{"compound": "bare Ru(0001) surface", "system": "bis(ethylcyclopentadienyl)ruthenium adsorbed on a full inhibitor layer of butanethiol (bound by BuSH → C4H9S* + ½ H2; 5.7 per nm²), 1.57 nm² cell", "method": "rev-vdW-DF2//r²SCAN+rVV10", "remark": "not checked against measurements", "molecular adsorption energy (negative if bound) [eV]": -0.49}
{"compound": "bare Cu(111) surface", "system": "HfCl4 adsorbed on a full inhibitor layer of pyridine (bound by pyridine → C5H4N* + ½ H2; 4.7 per nm²), less one molecule per cell,, 1.48 nm² cell", "method": "optB88-vdW//r²SCAN+rVV10", "remark": "not checked against measurements; it binds more strongly between the inhibitors", "molecular adsorption energy (negative if bound) [eV]": -0.83}
{"compound": "(2×1) oxygen-covered W(110) surface (½ ML in threefold sites)", "system": "(cyclopentadienyl)tris(dimethylamido)hafnium adsorbed, 1.13 nm² cell", "method": "RPBE//r²SCAN+rVV10", "remark": "not checked against measurements; crowded by its periodic images", "molecular adsorption energy (negative if bound) [eV]": 2.00}
{"compound": "amorphous SiO2 with 4.1×10¹⁴ OH/cm²", "system": "Mo(CO)6 adsorbed on a full inhibitor layer of butyltrihydroxysilane (bound by Si(nBu)(OH)3 + H* → SiC4H11O2* + H2O; 2.8 per nm²), less one molecule per cell,, 1.45 nm² cell", "method": "ωB97M-V//r²SCAN+rVV10", "remark": "not checked against measurements; one patch of a glass that a learned potential made; the slab has a lower form", "molecular adsorption energy (negative if bound) [eV]": -0.87}
{"compound": "amorphous Si3N4 with 4.3×10¹⁴ cm⁻² NH2 and 4.3×10¹⁴ cm⁻² NH", "system": "pinacolborane adsorbed, 1.16 nm² cell", "method": "HSE06-D3(BJ)//r²SCAN+rVV10", "remark": "not checked against measurements; one patch of a glass that a learned potential made; the slab has a lower form", "molecular adsorption energy (negative if bound) [eV]": -1.01}
{"compound": "clean C54-TiSi2(001)", "system": "(1,3-cyclohexadiene)(p-cymene)ruthenium adsorbed, 1.57 nm² cell", "method": "RPBE//r²SCAN+rVV10", "remark": "not checked against measurements; the adsorbed molecule has a nearly broken bond; the slab has a lower form", "molecular adsorption energy (negative if bound) [eV]": -0.27}
{"compound": "amorphous Ta2O5 with 4.7×10¹⁴ OH/cm²", "system": "MoO2Cl2 adsorbed on a full inhibitor layer of ethanol (bound by EtOH + OH* → C2H5O* + H2O; 4.7 per nm²), less one molecule per cell,, 1.27 nm² cell", "method": "r²SCAN+rVV10", "remark": "not checked against measurements; one patch of a glass that a learned potential made; the slab has a lower form", "molecular adsorption energy (negative if bound) [eV]": -1.22}
{"compound": "bare Mo(110) surface", "system": "tetraisopropoxohafnium adsorbed, 1.54 nm² cell", "method": "RPBE//r²SCAN+rVV10", "remark": "not checked against measurements", "molecular adsorption energy (negative if bound) [eV]": 0.21}
{"compound": "amorphous HfO2 with 6.7×10¹⁴ OH/cm²", "system": "MoO2Cl2 adsorbed on a full inhibitor layer of trimethoxy(propyl)silane (bound by Si(nPr)(OMe)3 + H* → SiC5H13O2* + CH4O; 2.5 per nm²), 1.19 nm² cell", "method": "HSE06-D3(BJ)//r²SCAN+rVV10", "remark": "not checked against measurements; one patch of a glass that a learned potential made", "molecular adsorption energy (negative if bound) [eV]": -0.49}
{"compound": "Si0.5Ge0.5(100)-(2×1):H (1 H per dimer atom)", "system": "Ge2H6 adsorbed, 1.22 nm² cell", "method": "optB88-vdW//r²SCAN+rVV10", "remark": "not checked against measurements; one random arrangement of the alloy", "molecular adsorption energy (negative if bound) [eV]": -0.46}
{"compound": "bare Co(0001) surface", "system": "bis(ethylcyclopentadienyl)ruthenium adsorbed on a full inhibitor layer of aniline (bound by aniline → C6H6N* + ½ H2; 2.0 per nm²), 1.47 nm² cell", "method": "r²SCAN+rVV10", "remark": "not checked against measurements; the inhibitors move aside, over an unknown barrier", "molecular adsorption energy (negative if bound) [eV]": -0.87}
{"compound": "O-MoO2Cl*-bearing amorphous TiO2 surface with 4.1 OH per nm², made by O-H* + MoO2Cl2 → O-MoO2Cl* + HCl", "system": "H2 adsorbed, 1.46 nm² cell", "method": "ωB97M-V//r²SCAN+rVV10", "remark": "not checked against measurements; one patch of a glass that a learned potential made; the precursor's own reaction is doubtful", "molecular adsorption energy (negative if bound) [eV]": -0.05}
{"compound": "a-Si2N2O surface with 1.7 NH2 nm⁻², 3.4 OH nm⁻² and 3.4 NH nm⁻²", "system": "HfCl4 adsorbed on a full inhibitor layer of (dimethylamino)trimethylsilane (bound by SiMe3(NMe2) + H* → SiC3H9* + C2H7N; 2.5 per nm²), 1.18 nm² cell", "method": "rev-vdW-DF2//r²SCAN+rVV10", "remark": "not checked against measurements; one patch of a glass that a learned potential made; the slab has a lower form", "molecular adsorption energy (negative if bound) [eV]": -0.27}
{"compound": "Cu2O(100) with 5.6 bridging OH per nm² (a model of copper's native oxide)", "system": "tetrakis(dimethylamido)zirconium adsorbed, 1.43 nm² cell", "method": "rev-vdW-DF2//r²SCAN+rVV10", "remark": "not checked against measurements; includes a rearrangement of the surface", "molecular adsorption energy (negative if bound) [eV]": -1.17}
{"compound": "amorphous Al2O3 with 7.2×10¹⁴ OH/cm²", "system": "AsH3 adsorbed, 1.11 nm² cell", "method": "rev-vdW-DF2//r²SCAN+rVV10", "remark": "not checked against measurements; one patch of a glass that a learned potential made; the slab has a lower form", "molecular adsorption energy (negative if bound) [eV]": -0.34}
{"compound": "bare TiN(100)", "system": "(cyclopentadienyl)tris(dimethylamido)hafnium adsorbed, 1.16 nm² cell", "method": "r²SCAN+rVV10", "remark": "not checked against measurements; crowded by its periodic images", "molecular adsorption energy (negative if bound) [eV]": -2.13}
{"compound": "bare NiSi(010), in the setting Pnma, whose b is the shortest axis", "system": "HfCl4 adsorbed on a full inhibitor layer of aniline (bound by aniline → C6H6N* + H*; 2.7 per nm²), 1.13 nm² cell", "method": "r²SCAN+rVV10", "remark": "not checked against measurements; the slab has a lower form", "molecular adsorption energy (negative if bound) [eV]": -1.23}